Simulation summary

Hf2ZrO in No. 9, biaxially strained by +1% in the (001) plane, cell otherwise fixed
functional: hybrid DFT (HSE06)
calculated band gap: 0.00 eV

Co2NiAgAl4 in No. 25, at the lattice parameters of Co2NiCuAl4
functional: DFT-LDA
calculated band gap: 0.00 eV

GaBiS in No. 166
functional: rev-vdW-DF2
V/N: 24.3 Å3/atom

LaAlH6 in No. 166
functional: DFT (r2SCAN)
V/N: 9.5 Å3/atom

K6OSe2 in No. 164
functional: LAK
lowest photon energy hν with α ≥ 10 μm⁻¹: 3.072 eV
reflectance at 589 nm: 12.43 %
refractive index at 589 nm: 2.088
optical constant k at λ = 589 nm: 0.026
refractive index at 193 nm: 1.447
optical constant k at λ = 193 nm: 1.550

RbGeO in No. 139, pressurized to 1 GPa
functional: hybrid DFT (HSE06)
calculated band gap: 0.00 eV

NbW3Co8 in No. 115
functional: DFT (PBEsol)
net magnetization: 0.12 μB per atom

ZrRuCoGa in No. 216
functional: HISS
V/N: 14.2 Å3/atom

HgCu5 in No. 189
functional: r²SCAN+D4+SOC
calculated band gap: 0.00 eV

CoNiSi in No. 194
functional: DFT (PBEsol)
V/N: 10.5 Å3/atom

ZrFe2Sn in No. 225
functional: DFT (PBEsol)
formation enthalpy: -0.32 eV/atom

PbMg2Se2Te in Immm, +2.25% uniaxial strain along [001], other dimensions held
functional: mTASK
calculated band gap: 1.97 eV

CoNi8 in No. 139
functional: SevenNet-0 (machine-learned potential)
remark: without LO-TO splitting
highest-frequency Γ mode without LO–TO splitting: 284 1/cm

K4HgP2 in No. 166
functional: HSE06@PBE
calculated band gap: 1.59 eV

In2Hf2O7 in No. 12, at the lattice parameters of Ga2Hf2O7
functional: v2-sregTM
electron effective mass m*: 0.42 m0

MoNbC2 in No. 187, pressurized to 5 GPa
functional: DFT (r2SCAN)
a-axis lattice constant: 3.000 angstrom
c-axis length: 5.402 angstrom
mass density: 8.398 g/cm3
average nearest-neighbour interatomic distance: 2.181 angstrom
avg. NN distance at the Mo site (6 neighbors): 2.165 angstrom

C4H12Br4CuN2 in No. 15
functional: SevenNet-0+D3(BJ) (machine-learned potential)
remark: doubtful: it relaxed to a cell whose proportions differ from the given one's by over 8%; without LO-TO splitting
highest-frequency Γ mode without LO–TO splitting: 3054 1/cm

GeClBr in C2/m, at 2 GPa
functional: GLLB-SC
calculated lowest direct bandgap: 3.794 eV

Mg2ScSbN4 in No. 31
functional: DFT (r2SCAN)
remark: doubtful
m_h* (harmonic average over directions): 1.869 m0

TiPt2Al in P4/mmm, -3% biaxial strain in the (001) plane
functional: vdW-DF3-opt2
lowest ω_opt(Γ) (< 0 if imaginary): 76.10 1/cm

CuAl2-type FeGe2, uniaxially strained by +1.5% along [001]
functional: PET-OMat-S (machine-learned potential)
V/N: 14.7 Å3/atom

orthorhombic Bi2Se3 in Pnma, -0.75% biaxial strain in the (001) plane
functional: DFT (PBEsol)
electron effective mass m*: 0.20 m0
lab value: unstrained Bi2Se3 (R-3m): electron mass 0.155 m_e

CoNiCu3 in No. 8, under +5.4% shear between [001] and [010]
functional: DFT-LDA
net magnetization: 0.39 μB per atom

Ti2NbCo6Ni3 in No. 160
functional: SevenNet-l3i5 (machine-learned potential)
formation enthalpy: -0.32 eV/atom